| Crystal | Symmetry | System | Functional | Remark | Result | measured |
|---|---|---|---|---|---|---|
| ZnAuGe2(010) surface | #31 | 13.0 Å film | DFT-PBE | - | mean distance to the nearest neighbour 2.645 Å; distance between the film's outermost nuclei 11.58 Å; shortest distance between two atoms 2.592 Å | - |
| Y2Sc2InN5(110) surface | #139 | 4.7 Å film | DFT-PBE | - | surface energy 0.87 J/m² | - |
| GaAl5N3P3 | #8 | - | DFT-PBE | - | calculated widest gap near the Fermi level 0.202 eV; calculated gap between filled and empty levels 0.202 eV | - |
| Ag3Al4 | #139 | point defect B_Al (next to 4 Ag and 8 Al), 1 in 20 | DFT-PBEsol | - | density of states within about 0.4 eV of the Fermi level 0.331 states/eV per atom | - |
| MgZnSiO4 | Imma | - | SevenNet-0 (machine-learned potential) | - | formation energy -2.37 eV per atom | - |
| SrPb(010) surface | #63 | 12.2 Å film | DFT-PBE | doubtful: it includes the strain energy of another functional's geometry | surface energy 0.30 J/m² | - |
| NiFe | - | thin film exposing the (001) face, about 9 Å thick ({110} on the underlying cubic axes), with Cu for the outermost Fe | DFT-r2SCAN | - | work function 4.45 eV | - |
| rock salt titanium mononitride(110) surface | - | 7.5 Å film | DFT-PBEsol | doubtful: it includes the strain energy of another functional's geometry | surface energy 3.01 J/m² | - |
| ferroelectric LiNbO3 | R3c | (11-20) surface, 10.3 Å film | DFT-PBEsol | - | electron affinity 3.88 eV | LiNbO3 (R3c): electron affinity = 1.5 eV |
| CsRbGe2Cl6 | #6 | - | HSE06@PBE | - | calculated band gap 4.62 eV | - |
| Zn3InAlO6 | #160 | neutral point defect V_Zn (site 2 of 3), 33-atom cell | DFT-r2SCAN | - | calculated widest gap near the Fermi level 2.054 eV; calculated gap between filled and empty levels 0.000 eV | - |
| TiSTe | #156 | 2D sheet, 3 layers | PBE+D3(BJ) | doubtful | work function 4.58 eV | - |
| BaCoFeAs2(100) surface | #119 | 5.8 Å film | DFT-PBEsol | doubtful | surface energy 1.40 J/m² | - |
| ordered PtS0.5Se1.5 | #10 | 2D sheet, 1 layer | PBE+D3(BJ) | - | ionization energy 4.76 eV | - |
| MoSi2-type Ti2Pd | - | - | DFT-PBE | - | density of states within about 0.2 eV of the Fermi level 0.660 states/eV per atom; mean Fermi velocity 4.037 10⁵ m/s | - |
| copper(II) oxide(101) surface | #131 | 5.1 Å film | DFT-PBEsol | - | mean distance to the nearest neighbour 1.837 Å; distance between the film's outermost nuclei 3.485 Å; shortest distance between two atoms 1.813 Å | - |
| HfZrSe4 | I-4m2 | (100) surface, 5.3 Å film | DFT-PBEsol | - | ionization energy 5.84 eV | - |
| InGa3As4 | P-43m | - | PET-OMat-S (machine-learned potential) | - | volume 25.3 Å³ per atom | - |
| Ti4CN3 | #47 | neutral point defect V_Ti (site 1 of 3), 32-atom cell | DFT (LDA) | - | density of states within about 0.4 eV of the Fermi level 0.302 states/eV per atom | - |
| Si3CGe2 | P3m1 | - | DFT-PBEsol | - | density of states within about 0.4 eV of the Fermi level 0.144 states/eV per atom | - |
| ordered CeSi0.5Ge0.5 | #31 | - | MACE-MPA-0 (machine-learned potential) | - | volume 23.8 Å³ per atom | - |
| Ga3AsSb2 | #156 | - | DFT-r2SCAN | doubtful | density of states within about 0.4 eV of the Fermi level 0.038 states/eV per atom | - |
| ordered Sn0.5Ge0.5O2(100) surface | #65 | 12.9 Å film | DFT-PBEsol | - | ionization energy 8.00 eV | - |
| guanajuatite (bismuth(III) selenide) | - | (100) surface plane, 17.5 Å film | HSE06@PBE | - | electron affinity 4.23 eV | - |